{"compound": "Y₉Mg₄Co", "space_group": "P6₃/mmc", "method": "DFT-r2SCAN", "ratio of the second-largest to the largest principal plasma energy": 0.61, "solar absorptance of a flat surface [%]": 40, "daylight transmittance at a film thickness of 200 nm [%]": 0.00, "localised surface plasmon Q factor (−ε_1/ε_2) for 555 nm light": 0.30, "spectral reflectance at 555 nm [%]": 56, "ΔR between polarizations at 555 nm [points]": 4}
{"compound": "bismuth-II", "method": "DFT-r2SCAN", "ratio of the second-largest to the largest principal plasma energy": 0.92, "solar absorptance of a flat surface [%]": 19, "daylight transmittance at a film thickness of 200 nm [%]": 0.00, "localised surface plasmon Q factor (−ε_1/ε_2) for 555 nm light": 1.36, "spectral reflectance at 555 nm [%]": 79, "ΔR between polarizations at 555 nm [points]": 20}
{"compound": "Ti₅MnSb₂", "space_group": "I4/mcm", "method": "DFT-r2SCAN", "ratio of the second-largest to the largest principal plasma energy": 0.53, "solar absorptance of a flat surface [%]": 46, "daylight transmittance at a film thickness of 10 nm [%]": 24, "localised surface plasmon Q factor (−ε_1/ε_2) for 633 nm light": 0.00, "spectral reflectance at 633 nm [%]": 53, "ΔR between polarizations at 633 nm [points]": 2}
{"compound": "Mg₂Ni₃Zn", "space_group": "P6₃/mmc", "method": "DFT-r2SCAN", "ratio of the second-largest to the largest principal plasma energy": 0.73, "solar absorptance of a flat surface [%]": 35, "daylight transmittance at a film thickness of 10 nm [%]": 31.7, "localised surface plasmon Q factor (−ε_1/ε_2) for 555 nm light": 0.71, "spectral reflectance at 555 nm [%]": 62, "ΔR between polarizations at 555 nm [points]": 12}
{"compound": "μ-phase Ta₇Fe₆", "method": "DFT-r2SCAN", "ratio of the second-largest to the largest principal plasma energy": 1, "solar absorptance of a flat surface [%]": 37, "daylight transmittance at a film thickness of 10 nm [%]": 16, "localised surface plasmon Q factor (−ε_1/ε_2) for 633 nm light": 0.02, "spectral reflectance at 633 nm [%]": 61, "ΔR between polarizations at 633 nm [points]": 3}
{"compound": "Sc3PdGa3", "space_group": "C2/m", "method": "DFT-r2SCAN", "ratio of the second-largest to the largest principal plasma energy": 0.63, "solar absorptance of a flat surface [%]": 44, "daylight transmittance at a film thickness of 200 nm [%]": 0.00, "localised surface plasmon Q factor (−ε_1/ε_2) for 555 nm light": 0.19, "spectral reflectance at 555 nm [%]": 50, "ΔR between polarizations at 555 nm [points]": 15}
{"compound": "Cu2TiTe3", "space_group": "C2/m", "method": "r²SCAN+rVV10", "remark": "only rough, in a semimetal", "ratio of the second-largest to the largest principal plasma energy": 0.40}
{"compound": "LiCa3Sb", "space_group": "Cmcm", "method": "DFT-r2SCAN", "ratio of the second-largest to the largest principal plasma energy": 0.99, "solar absorptance of a flat surface [%]": 51, "daylight transmittance at a film thickness of 200 nm [%]": 0.00, "localised surface plasmon Q factor (−ε_1/ε_2) for 555 nm light": 0.22, "spectral reflectance at 555 nm [%]": 39, "ΔR between polarizations at 555 nm [points]": 26}
{"compound": "Sc₅Pd₄Si₆", "space_group": "Immm", "method": "r²SCAN+rVV10", "ratio of the second-largest to the largest principal plasma energy": 0.67, "solar absorptance of a flat surface [%]": 50, "daylight transmittance at a film thickness of 10 nm [%]": 22, "localised surface plasmon Q factor (−ε_1/ε_2) for 633 nm light": 0.00, "spectral reflectance at 633 nm [%]": 50, "ΔR between polarizations at 633 nm [points]": 4}
{"compound": "YNiIn", "space_group": "P6̄2m", "method": "r²SCAN+rVV10", "ratio of the second-largest to the largest principal plasma energy": 0.62, "solar absorptance of a flat surface [%]": 44, "daylight transmittance at a film thickness of 200 nm [%]": 0.00, "localised surface plasmon Q factor (−ε_1/ε_2) for 555 nm light": 0.00, "spectral reflectance at 555 nm [%]": 55, "ΔR between polarizations at 555 nm [points]": 2}
{"compound": "LiPd2Sb", "space_group": "Fm-3m", "method": "r²SCAN+rVV10", "ratio of the second-largest to the largest principal plasma energy": 1, "solar absorptance of a flat surface [%]": 32, "daylight transmittance at a film thickness of 10 nm [%]": 69, "localised surface plasmon Q factor (−ε_1/ε_2) for 633 nm light": 1.47, "spectral reflectance at 633 nm [%]": 65, "ΔR between polarizations at 633 nm [points]": 0}
{"compound": "TaMo5", "space_group": "C2/m", "method": "r²SCAN+rVV10", "ratio of the second-largest to the largest principal plasma energy": 0.99, "solar absorptance of a flat surface [%]": 34, "daylight transmittance at a film thickness of 10 nm [%]": 15, "localised surface plasmon Q factor (−ε_1/ε_2) for 1550 nm light": 1.67, "spectral reflectance at 1550 nm [%]": 88, "ΔR between polarizations at 1550 nm [points]": 2}
{"compound": "Pd₂GaTe", "space_group": "Pmmn", "method": "DFT-r2SCAN", "ratio of the second-largest to the largest principal plasma energy": 0.93, "solar absorptance of a flat surface [%]": 39, "daylight transmittance at a film thickness of 10 nm [%]": 31, "localised surface plasmon Q factor (−ε_1/ε_2) for 633 nm light": 0.36, "spectral reflectance at 633 nm [%]": 56, "ΔR between polarizations at 633 nm [points]": 14}
{"compound": "BiNi₂O₄", "space_group": "Fd3̄m", "method": "DFT-r2SCAN", "ratio of the second-largest to the largest principal plasma energy": 1, "solar absorptance of a flat surface [%]": 75, "daylight transmittance at a film thickness of 10 nm [%]": 67, "localised surface plasmon Q factor (−ε_1/ε_2) for 633 nm light": 0.00, "spectral reflectance at 633 nm [%]": 21, "ΔR between polarizations at 633 nm [points]": 0}
{"compound": "Ga₄As₃N", "space_group": "P4̄3m", "method": "DFT-r2SCAN", "remark": "only rough, in a semimetal", "ratio of the second-largest to the largest principal plasma energy": 1}
{"compound": "Pt₂InGa", "space_group": "P2₁/m", "method": "DFT-r2SCAN", "ratio of the second-largest to the largest principal plasma energy": 0.92, "solar absorptance of a flat surface [%]": 38, "daylight transmittance at a film thickness of 10 nm [%]": 30, "localised surface plasmon Q factor (−ε_1/ε_2) for 633 nm light": 0.18, "spectral reflectance at 633 nm [%]": 54, "ΔR between polarizations at 633 nm [points]": 33}
{"compound": "SmMo6S8", "space_group": "R-3", "method": "DFT-r2SCAN", "ratio of the second-largest to the largest principal plasma energy": 0.49, "solar absorptance of a flat surface [%]": 60, "daylight transmittance at a film thickness of 200 nm [%]": 0.00, "localised surface plasmon Q factor (−ε_1/ε_2) for 555 nm light": 0.00, "spectral reflectance at 555 nm [%]": 45, "ΔR between polarizations at 555 nm [points]": 1}
{"compound": "Sc₃Sn₇", "space_group": "Cmmm", "method": "DFT-r2SCAN", "ratio of the second-largest to the largest principal plasma energy": 0.96, "solar absorptance of a flat surface [%]": 31, "daylight transmittance at a film thickness of 10 nm [%]": 15, "localised surface plasmon Q factor (−ε_1/ε_2) for 633 nm light": 0.34, "spectral reflectance at 633 nm [%]": 66, "ΔR between polarizations at 633 nm [points]": 3}
{"compound": "Zr₃S₄", "space_group": "Cmmm", "method": "DFT-r2SCAN", "ratio of the second-largest to the largest principal plasma energy": 0.81, "solar absorptance of a flat surface [%]": 37, "daylight transmittance at a film thickness of 200 nm [%]": 0.00, "localised surface plasmon Q factor (−ε_1/ε_2) for 555 nm light": 1.10, "spectral reflectance at 555 nm [%]": 57, "ΔR between polarizations at 555 nm [points]": 13}
{"compound": "Ga2BiAs", "space_group": "P-4m2", "method": "r²SCAN+rVV10", "remark": "only rough, in a semimetal", "ratio of the second-largest to the largest principal plasma energy": 1}
{"compound": "Sr₂NiSi", "space_group": "R3m", "method": "DFT-r2SCAN", "ratio of the second-largest to the largest principal plasma energy": 1, "solar absorptance of a flat surface [%]": 43, "daylight transmittance at a film thickness of 200 nm [%]": 0.00, "localised surface plasmon Q factor (−ε_1/ε_2) for 555 nm light": 0.45, "spectral reflectance at 555 nm [%]": 46, "ΔR between polarizations at 555 nm [points]": 26}
{"compound": "W₂Si", "space_group": "I4/mcm", "method": "DFT-r2SCAN", "ratio of the second-largest to the largest principal plasma energy": 0.71, "solar absorptance of a flat surface [%]": 41, "daylight transmittance at a film thickness of 10 nm [%]": 20, "localised surface plasmon Q factor (−ε_1/ε_2) for 633 nm light": 0.00, "spectral reflectance at 633 nm [%]": 52, "ΔR between polarizations at 633 nm [points]": 8}
{"compound": "TaPd₅", "space_group": "Cmmm", "method": "DFT-r2SCAN", "ratio of the second-largest to the largest principal plasma energy": 0.99, "solar absorptance of a flat surface [%]": 40, "daylight transmittance at a film thickness of 10 nm [%]": 13, "localised surface plasmon Q factor (−ε_1/ε_2) for 633 nm light": 0.00, "spectral reflectance at 633 nm [%]": 62, "ΔR between polarizations at 633 nm [points]": 1}
{"compound": "Fe₅AlSi₄", "space_group": "P4/mmm", "method": "DFT-r2SCAN", "ratio of the second-largest to the largest principal plasma energy": 1, "solar absorptance of a flat surface [%]": 54, "daylight transmittance at a film thickness of 10 nm [%]": 24.5, "localised surface plasmon Q factor (−ε_1/ε_2) for 555 nm light": 0.00, "spectral reflectance at 555 nm [%]": 48, "ΔR between polarizations at 555 nm [points]": 1}
{"compound": "Ni₆AlSi", "space_group": "P4/mmm", "method": "DFT-r2SCAN", "ratio of the second-largest to the largest principal plasma energy": 1, "solar absorptance of a flat surface [%]": 33, "daylight transmittance at a film thickness of 10 nm [%]": 18, "localised surface plasmon Q factor (−ε_1/ε_2) for 633 nm light": 0.46, "spectral reflectance at 633 nm [%]": 68, "ΔR between polarizations at 633 nm [points]": 0}
{"compound": "HfMoTc", "space_group": "Cmcm", "method": "r²SCAN+rVV10", "ratio of the second-largest to the largest principal plasma energy": 0.95, "solar absorptance of a flat surface [%]": 36, "daylight transmittance at a film thickness of 10 nm [%]": 14, "localised surface plasmon Q factor (−ε_1/ε_2) for 633 nm light": 0.04, "spectral reflectance at 633 nm [%]": 63, "ΔR between polarizations at 633 nm [points]": 2}
{"compound": "MgNiIn₄", "space_group": "Cmcm", "method": "r²SCAN+rVV10", "ratio of the second-largest to the largest principal plasma energy": 0.86, "solar absorptance of a flat surface [%]": 27, "daylight transmittance at a film thickness of 10 nm [%]": 14, "localised surface plasmon Q factor (−ε_1/ε_2) for 633 nm light": 0.54, "spectral reflectance at 633 nm [%]": 72, "ΔR between polarizations at 633 nm [points]": 6}
{"compound": "YNiIn₂", "space_group": "Cmcm", "method": "r²SCAN+rVV10", "ratio of the second-largest to the largest principal plasma energy": 0.82, "solar absorptance of a flat surface [%]": 45, "daylight transmittance at a film thickness of 200 nm [%]": 0.00, "localised surface plasmon Q factor (−ε_1/ε_2) for 555 nm light": 0.04, "spectral reflectance at 555 nm [%]": 52, "ΔR between polarizations at 555 nm [points]": 15}
{"compound": "SrCu2Sb2", "space_group": "I4/mmm", "method": "DFT-r2SCAN", "ratio of the second-largest to the largest principal plasma energy": 1, "solar absorptance of a flat surface [%]": 52, "daylight transmittance at a film thickness of 200 nm [%]": 0.00, "localised surface plasmon Q factor (−ε_1/ε_2) for 555 nm light": 0.00, "spectral reflectance at 555 nm [%]": 48, "ΔR between polarizations at 555 nm [points]": 26}
{"compound": "Hf₂CoIn", "space_group": "Fm3̄m", "method": "DFT-r2SCAN", "remark": "only rough, in a semimetal", "ratio of the second-largest to the largest principal plasma energy": 1}
{"compound": "Ni2BiS", "space_group": "P4/nmm", "method": "DFT-r2SCAN", "ratio of the second-largest to the largest principal plasma energy": 0.74, "solar absorptance of a flat surface [%]": 35, "daylight transmittance at a film thickness of 200 nm [%]": 0.00, "localised surface plasmon Q factor (−ε_1/ε_2) for 555 nm light": 0.45, "spectral reflectance at 555 nm [%]": 63, "ΔR between polarizations at 555 nm [points]": 2}
{"compound": "PrNdSb", "space_group": "I4/mmm", "method": "DFT-r2SCAN", "ratio of the second-largest to the largest principal plasma energy": 1, "solar absorptance of a flat surface [%]": 53, "daylight transmittance at a film thickness of 200 nm [%]": 0.00, "localised surface plasmon Q factor (−ε_1/ε_2) for 555 nm light": 0.00, "spectral reflectance at 555 nm [%]": 42, "ΔR between polarizations at 555 nm [points]": 5}